monoclinic ZrO2 in P21/c, Ca on Zr's site next to a vacancy of O, charge +1, spin 1/2, on the O site with 3 Zr at a mean 2.09 Å, about C1 symmetry, nucleus: Zr with 7 O at 2.03 to 2.27 Å, 2.15 Å from the atom with the most spin
functional: PBEsol on HSE06 geometries
remark: this charge is never the stable one; the isotropic part lacks core polarization
⁹¹Zr anisotropic hyperfine coupling constant b (A∥ = a + 2b): 0.09 MHz